Simulation summary

## Sc5Si3 (P63/mcm), Ba substituting for Sc (8-fold site), 1 in 20
DFT-r2SCAN results
a-axis length: 7.956 Å
cell length c: 5.984 Å
average distance from the dopant site to its 8 nearest neighbors: 3.080 Å
change in average atomic volume: 4.361 %

## InLaMgSiO6 (I-4)
DFT-PBEsol results
formation enthalpy: -2.68 eV atom⁻¹

## Al2Mo (Cmcm), (001) face, slab thickness = 9.2 Å
HISS results
remark: doubtful: it includes the strain energy of another functional's geometry
E_surf: 2.60 J/m^2

## In4Pd2Sc3 (P3), Lu replacing Sc, 1 out of 9
DFT-r2SCAN results
average DOS within approximately ±0.4 eV of the Fermi level: 0.380 states/eV per atom

## CsHSe (R3m), (11-20) face, slab thickness = 16.8 Å
DFT-r2SCAN results
valence band maximum below the vacuum level: 4.55 eV

## LiBiZr2O6 (R3)
DFT-PBEsol results
formation enthalpy: -2.66 eV atom⁻¹

## SnAg2 (I4/mmm)
DFT-PBEsol results
atomic volume: 19.2 Å3/atom

## BaHOBr (Pnma)
r2SCAN0 results
theoretical largest energy gap near the Fermi level: 6.777 eV
theoretical E_gap (HOMO-LUMO): 6.777 eV

## AgK4Cl5 (I4), (100) face, slab thickness = 9.5 Å
DFT-r2SCAN results
E_vac − E_CBM: 1.68 eV

## TaFeRa2O6 (Fm-3m), N replacing O, 1 out of 24
GAM results
remark: not the ground state
net μ_spin per cell: 19 Bohr magnetons
maximum atom-resolved spin moment: 4.007 Bohr magnetons

## MnMgRb2F6 (Fm-3m), neutral F vacancy defect, 40-atom supercell
PBEsol+U results
net μ_spin per cell: 19 Bohr magnetons
maximum atom-resolved spin moment: 4.691 Bohr magnetons

## Cd3S2Se (C2/c)
DFT-PBEsol results
formation enthalpy: -0.51 eV atom⁻¹

## Sn2In3RhSc3 (P-62m)
r2SCAN+SOC results
remark: doubtful: it includes the strain energy of another functional's geometry
formation enthalpy: -0.62 eV atom⁻¹

## Ga3InAl2Rb4 (Cm)
DFT-PBEsol results
formation energy referenced to the Imm2 phases of Rb4Al5In and Rb4InGa5: -13.58 meV/atom

## ZnCaO2 (Pnma)
MACE-MPA-0 (machine-learned potential) results
compression modulus: 96 GPa

## Cu3SbTe4 (I-42m), (100) face, slab thickness = 9.0 Å
DFT (LDA) results
remark: doubtful: it includes the strain energy of another functional's geometry
E_surf: 0.62 J/m^2